{"compound": "C6 Ti5 Zr1", "space_group": "P-3m1, #164", "method": "r2SCAN", "density of states within about 0.4 eV of the Fermi level [states/eV per atom]": 0.141}
{"compound": "SnSi7", "space_group": "P-4m2", "method": "r2SCAN", "remark": "without LO-TO splitting", "highest zone-center phonon [cm-1]": 494}
{"compound": "Au1 C2 Rb1", "space_group": "P4/mmm, #123", "system": "under uniaxial strain of -4.5% in the [001] direction", "method": "r2SCAN", "lattice constant a [Å]": 4.495, "lattice constant c [Å]": 4.958, "density [g/cm³]": 5.079, "mean distance to the nearest neighbour [Å]": 1.884, "shortest distance from C to its first shell of neighbours [Å]": 1.215, "longest distance from C to its first shell of neighbours [Å]": 1.215}
{"compound": "Al4 B1 Sb5", "space_group": "Imm2, #44", "method": "N12", "hole mass (harmonic mean over directions) [m_e]": 0.137}
{"compound": "ordered Ta0.5Nb0.5OI3", "space_group": "Cm, #8", "method": "vdW-DF3-opt2", "remark": "doubtful", "hole mass (harmonic mean over directions) [m_e]": 0.857}
{"compound": "Nb2GaC MAX phase", "method": "PBEsol+DMFT", "largest lasting moment of a d shell in the paramagnet [μB]": 0.072, "largest instantaneous moment of a d shell [μB]": 1.695, "mass enhancement of the quasiparticles": 1.079}
{"compound": "Ag2 Cu1 Ni1", "space_group": "P4/mmm, #123", "method": "PBEsol", "calculated band gap [eV]": 0.00}
{"compound": "Cd1 K1 Li1 O2", "space_group": "P3m1, #156", "method": "PBEsol", "remark": "doubtful", "static dielectric constant": 10.2}
{"compound": "S2 Zr1", "space_group": "R-3m, #166", "system": "biaxially strained by +3% in the (0001) plane", "observed": "unstrained S2 Zr1 (C6, P-3m1): band gap 1.68 eV (indirect)", "method": "evGW0@r²SCAN", "calculated band gap [eV]": 1.95}
{"compound": "ordered Al0.5Sc0.25Ga0.25N", "space_group": "R3m, #160", "method": "PET-OMAD-S+D3(BJ) (machine-learned potential)", "bulk modulus [GPa]": 236}
{"compound": "ordered MgSe0.25Te0.75", "space_group": "R3m, #160", "system": "biaxially strained by -1.6% in the (0001) plane", "method": "PBEsol+D3", "volume [Å³/atom]": 30.6}
{"compound": "Cu2 In1 Ta1", "space_group": "Fm-3m, #225", "system": "biaxially strained by +3% in the (110) plane", "method": "vdW-DF3-opt1", "density of states within about 0.2 eV of the Fermi level [states/eV per atom]": 0.523, "mean Fermi velocity [10⁵ m/s]": 3.223}